{"formula": "melt-quenched amorphous InGaZnO4 (quench rate 3 K/ps)", "case": "In atom (bonded to 6 O; 3.70 Å from the defect) at an O vacancy (charge +2; the missing O was bonded to 2 Ga and 1 Zn; nearest metals Ga at 1.9 Å, Ga at 2.0 Å, Zn at 2.7 Å, Zn at 2.8 Å and Zn at 3.2 Å)", "xc": "HSE06 on r2SCAN geometries", "remark": "such values missed their lab check, which had only other elements; a learned potential made the glass", "¹¹⁵In C_Q [MHz]": 188}